Simulation summary

crystal  case  method  remark  Ea relative to separately adsorbed reactants [eV]
surface reaction Ru(C2H5)Cl3(ads) + H(ads) → RuCl3(ads) + C2H6(ads) on Al/Ru-terminated RuAl(110)  -  optB88-vdW//rev-vdW-DF2  the same calculation in rev-vdW-DF2 missed its lab check; the saddle is only one stage's, and another may be higher; DFT didn't follow the whole path  0.78
the reaction cyclo[CCHCHCHCH]* + O* → cyclo[CCCHCHCH]* + OH* on Rh(100)  -  optB88-vdW//rev-vdW-DF2  the same calculation in rev-vdW-DF2 missed its lab check  1.21
reaction Ir(cod)(Cp)* + H* → Ir(cod)* + CpH* on Ir(211) precovered with 5.5 H per nm²  1.82 nm² cell, cod: 1,5-cyclooctadiene  RPBE//rev-vdW-DF2  an adsorbate's ring lies on the surface, and has nearly left its metal; the barrier may be far too high, as the path may not begin at the reactant's lowest pose; the path may rise further; the barrier may be too low, as DFT didn't follow the whole path; only an estimate, as no saddle converged  0.85
reaction Ru(PhEt)(chd)* + O* → Ru(cyclo[CH2CHCHCHCHCH])(PhEt)* + OH* on Ru(10-11)  PhEt: ethylbenzene, chd: 1,3-cyclohexadiene  r2SCAN+rVV10//rev-vdW-DF2  the same calculation in rev-vdW-DF2 missed its lab check; an adsorbed state has a lower form, perhaps behind a barrier; a lower path, on which other bonds change too, may exist  2.17
MoOCl4* + H* → MoOCl3* + HCl* over Mo(321) at an H precoverage of 10.8 per nm²  cell cross-section 1.11 nm^2  r2SCAN+rVV10//rev-vdW-DF2  the same calculation in rev-vdW-DF2 missed its lab check on clean surfaces' barriers; it may split as it lands; close to its periodic image, so may depend on the cell's size; the path's real top is probably higher; only an estimate, as no saddle converged; further bonds break past the saddle  1.01
reaction Ti(N(CH3)2)4* + H* → Ti(N(CH3)2)3* + HN(CH3)2* on Si/Ti-terminated Ti5Si3(0001)  -  optB88-vdW//rev-vdW-DF2  the same calculation in rev-vdW-DF2 missed its lab check; the program warned about an electronic state; an H atom lies under the surface at this top, so a lower path may exist; a much lower path may exist; only an estimate, as no saddle converged  2.02
elementary step CH3C(O)O* + O* → CH2C(O)O* + OH* on Pt(111)  -  optB88-vdW//rev-vdW-DF2  the same calculation in rev-vdW-DF2 missed its lab check  1.84
reaction HfNCl* + H* → HfN* + HCl* on Hf/N-terminated HfN(100)  -  rev-vdW-DF2  this method missed its lab check; freeing the products takes more than this barrier; the path's real top is probably higher; only an estimate, as no saddle converged; a reactant or product has no intact minimum  2.88
step in which adsorbed Al(C2H5)2 and adsorbed Ti(CH3)Cl3 react to give adsorbed Al(C2H5)2Cl and adsorbed Ti(CH3)Cl2 on Al-terminated Al3Ti(110)  -  rev-vdW-DF2  this method missed its lab check; further bonds break past the saddle  0.54
reaction Zr(C2H5)CpCl2* + H* → ZrCpCl2* + C2H6* on Al-terminated D023-ZrAl3(110)  -  RPBE//rev-vdW-DF2  a bond is so stretched that an adsorbate may be little more than its pieces; the barrier may be far too high, as the path may not begin at the reactant's lowest pose; the path may not begin at the reactant's pose  0.63
reaction Co(acac)* + H* → Co* + Hacac* on Co/Si-terminated CoSi2(110)  Hacac: acetylacetone (enol), acac: acetylacetonate  rev-vdW-DF2  this method missed its lab check; the saddle is only one stage's, and another may be higher; DFT didn't follow the whole path  1.38
elementary step CH2CHCH2O* + O* → CH2CHCHO* + OH* on Ni(111)  -  rev-vdW-DF2  this method missed its lab check  1.21
the reaction Si2H6* + I* → SiH3SiH2* + HI* on Si-terminated Mo3Si(110) precovered with 5.9 I per nm²  1.35 nm² cell  rev-vdW-DF2  this method missed its lab check on clean surfaces' barriers; it may split as it lands; the barrier may be too high, as the path starts above the reactants' lowest state; the layer rearranges into a higher form than its reference, and a lower one may exist  1.33
reaction NiCl2* + Al* → AlCl* + NiCl* on Al/Ni-terminated NiAl(110) precovered with 12.8 Al per nm²  cell cross-section 0.94 nm^2  r2SCAN+rVV10//rev-vdW-DF2  the same calculation in rev-vdW-DF2 missed its lab check on clean surfaces' barriers; it may split as it lands; the surface itself rearranges; the barrier may be too low, as DFT didn't follow the whole path; a lower minimum lies just before the saddle; DFT didn't follow the whole path; the top lies below the separated reactants or products  -0.08
elementary step Si2H6(ads) + Cl(ads) → SiH3SiH2(ads) + HCl(ads) on tetragonal MoSi2(112) (Si termination) precovered with 8.1 Cl nm⁻²  cell cross-section 1.24 nm^2  r2SCAN+rVV10//rev-vdW-DF2  the same calculation in rev-vdW-DF2 missed its lab check on clean surfaces' barriers; the surface itself rearranges; the layer has a lower arrangement that the search missed; the barrier may be too high, as the path starts above the reactants' lowest state; the layer rearranges into a higher form than its reference, and a lower one may exist; may include a further rebuilding of the surface  2.10
the reaction Co(iPr-amd)2* + O* → Co(iPr-amd)* + CH3CH(CH3)NC(CH3)(O)NCH(CH3)CH3* on Co(0001)  iPr-amd: N,N'-diisopropylacetamidinate  rev-vdW-DF2  this method missed its lab check; close to its periodic image, so may depend on the cell's size; the barrier may be too low, as DFT didn't follow the whole path; the barrier may be far too high, as the path may not begin at the reactant's lowest pose; only an estimate, as no saddle converged  2.36
NH3* + I* → NH2* + HI* over the Al/Cu-terminated (101) face of theta-CuAl2  -  optB88-vdW//rev-vdW-DF2  the same calculation in rev-vdW-DF2 missed its lab check; only an estimate, as no saddle converged  1.56